| Crystal | System | Method | Remark | Result |
|---|---|---|---|---|
| a free-standing (001) film of 6 cation layers cut from polar orthorhombic (Pca21) ZrO2 | polar axis c, with 2 × (OH⁻ added on the positive face and H⁺ added on the negative face) per 27 Å² cell, faces named by its polarization as cut | r2SCAN+rVV10 | not checked against measurements; the film left that phase as it relaxed, and what it became depends on the search | avg. bond length (cation layer no. 1 from the +P surface) 2.124 Å; avg. bond length (cation layer no. 2 from the +P surface) 2.139 Å; avg. bond length (cation layer no. 3 from the +P surface) 2.142 Å; avg. bond length (cation layer no. 4 from the +P surface) 2.142 Å; avg. bond length (cation layer no. 5 from the +P surface) 2.139 Å; avg. bond length (cation layer no. 6 from the +P surface) 2.124 Å |
| t-HfO2 (112) slab in vacuum (P42/nmc, 8 cation layers) | 1 adsorbed HCl per face per 36 Å² surface unit cell, indices based on a 3.6 × 3.6 × 5.2 Å unit cell | r2SCAN+rVV10 | not checked against measurements; it may have no barrier to the lower form; only metastable | layer-averaged bond length for cation layer 1 (layer 1 outermost, both faces averaged) 2.114 Å; layer-averaged bond length for cation layer 2 (layer 1 outermost, both faces averaged) 2.099 Å; layer-averaged bond length for cation layer 3 (layer 1 outermost, both faces averaged) 2.164 Å; layer-averaged bond length for cation layer 4 (layer 1 outermost, both faces averaged) 2.130 Å |